Computed values

- CuBC4N4 [P-43m], Ir substituting for Cu, 1 in 4: BLYP (remark: doubtful: it includes the strain energy of another functional's geometry) substitution energy E_sub 1.54 eV
- tetragonal CaZn₄Al₂ [#139], substitutional Cd impurity at the Al site, substituted fraction x = 1/8: DFT (LDA) electronic DOS in a window of about ±0.4 eV centered on the Fermi energy 0.364 states/eV per atom
- stannite Cu2ZnGeS4 [I-42m], C substituting for Zn, 1 in 5: HISS (remark: doubtful) calculated largest gap near E_F 1.107 eV; vs measured: undoped Cu2ZnGeS4 (stannite, I-42m): band gap 2.25 eV (300 K, direct)
- 1T-hafnium(IV) telluride [#164]: optB88-vdW electronic DOS in a window of about ±0.4 eV centered on the Fermi energy 0.227 states/eV per atom
- La2Ni2GeAs [P-6m2], Sr substituting for La, 1 in 8: vdW-DF3-opt1 (remark: doubtful: it includes the strain energy of another functional's geometry) substitution energy E_sub 0.84 eV
- rhombohedral ordered In₀.₂Ga₀.₈P [#160], (112̄0) surface plane, film thickness 5.9 Å: DFT (LDA) electron affinity 5.04 eV
- Ti4NbRu5 [P4/mmm], (110) surface, 4.3 Å film: BLYP (remark: doubtful: it includes the strain energy of another functional's geometry) E_surf 1.79 J/m2
- La₈Zn, thin film exposing the (110) face, approx. thickness: 8 Å, orientation: {100} (parent cubic basis), substitution: Sm for outermost La: DFT-PBEsol electronic DOS in a window of about ±0.2 eV centered on the Fermi energy 6.954 states/eV per atom, spin polarization around the Fermi energy 85.75 %, maximum local spin moment 5.965 μB
- monoclinic ordered Zr₀.₅Ti₀.₅Se₂ [#10], substitutional Rh impurity at the Zr site, substituted fraction x = 1/4: r2SCAN+D3(BJ) lattice constant a 6.088 Å, lattice parameter b 3.581 Å, length of lattice vector c 6.294 Å, average bond length at the dopant site (6 nearest neighbors) 2.545 Å, relative change in mean atomic volume -3.511 %
- tetragonal BaMgAu₂Ga [#119], (100) surface plane, film thickness 8.9 Å: r2SCAN+SOC (remark: doubtful: it includes the strain energy of another functional's geometry) E_surf 0.81 J/m2
- Nb2AlC MAX phase [P63/mmc], Pt substituting for Nb, 1 in 16: PET-OMat-S (machine-learned potential) substitution energy E_sub 1.70 eV
- hexagonal Y₃MnAl₃SiGe [#174]: DFT-HSE06 (remark: doubtful: it includes the strain energy of another functional's geometry) enthalpy of formation -0.64 eV/atom
- Sn3GeO8 [Immm]: DFT-HSE06 calculated largest gap near E_F 2.829 eV, calculated highest occupied to lowest unoccupied eigenvalue gap 2.829 eV
- tetragonal PtGaSi [#129], (100) surface plane, film thickness 10.3 Å: r2SCAN+rVV10 (remark: doubtful: it includes the strain energy of another functional's geometry) E_surf 1.44 J/m2
- tetragonal CrZn₆ [#139], substitutional Ni impurity at the Zn site (site 1 of 2), substituted fraction x = 1/24: r2SCAN+rVV10 electronic DOS in a window of about ±0.4 eV centered on the Fermi energy 0.361 states/eV per atom, spin polarization around the Fermi energy 1.29 %, cell spin magnetic moment 0.919 μB, maximum local spin moment 3.065 μB
- monoclinic Ru₃PtPd₂Si₃ [#6]: HSE12s electronic DOS in a window of about ±0.4 eV centered on the Fermi energy 0.450 states/eV per atom